monoclinic Fe₂BaNaF₉ [P2₁/c, No. 14] / r²SCAN+U and HSE06 / wavenumber of the most intense infrared band 483 1/cm / band strength A of the most intense IR absorption 529 km/mol / sum of IR intensities 3698 km/mol / maximum polar LO phonon wavenumber 602 1/cm
Be2Ge2AsP3 [C2] / r²SCAN / wavenumber of the most intense infrared band 594 1/cm / band strength A of the most intense IR absorption 423 km/mol / sum of IR intensities 1708 km/mol / maximum polar LO phonon wavenumber 607 1/cm
orthorhombic Sn₂ZnO₅ [Cmcm, No. 63] / r²SCAN / wavenumber of the most intense infrared band 385 1/cm / band strength A of the most intense IR absorption 1085 km/mol / sum of IR intensities 5313 km/mol / maximum polar LO phonon wavenumber 748 1/cm
BaTi4O9 [Pmmn] / r²SCAN / wavenumber of the most intense infrared band 442 1/cm / band strength A of the most intense IR absorption 4806 km/mol / sum of IR intensities 26042 km/mol / maximum polar LO phonon wavenumber 948 1/cm
hexagonal WCoLa₃O₆S₃ [P6₃/m, No. 176] / r²SCAN / wavenumber of the most intense infrared band 332 1/cm / band strength A of the most intense IR absorption 2465 km/mol / sum of IR intensities 12268 km/mol / maximum polar LO phonon wavenumber 635 1/cm
orthorhombic MgNa₂Cl₄ [Pbam, No. 55] / r²SCAN / wavenumber of the most intense infrared band 190 1/cm / band strength A of the most intense IR absorption 266 km/mol / sum of IR intensities 1248 km/mol / maximum polar LO phonon wavenumber 358 1/cm
trigonal Mo₂VSe₂S₄ [P3m1, No. 156] / r²SCAN+U+rVV10 and HSE06 / wavenumber of the most intense infrared band 369 1/cm / band strength A of the most intense IR absorption 50.5 km/mol / sum of IR intensities 121 km/mol / maximum polar LO phonon wavenumber 465 1/cm
cubic Be₄TeO₇ [F-43m, No. 216] / r²SCAN / wavenumber of the most intense infrared band 730 1/cm / band strength A of the most intense IR absorption 3598 km/mol / sum of IR intensities 10485 km/mol / maximum polar LO phonon wavenumber 1022 1/cm